the NiPd2Sb6(11-20) surface [P-31m, #162] (d_slab = 13.2 Å) was studied in SCAN+rVV10, where its density of states N(E) averaged over approximately EF ± 0.2 eV equals 0.404 states/eV per atom.
Neutral V_As (next to 1 As, 2 Au and 1 Ni) in Au3NiAs8 [R-3, #148] (24-atom cell, μi = μi(pure element)) was studied in DFT (PBEsol), where its E_form equals 1.45 eV.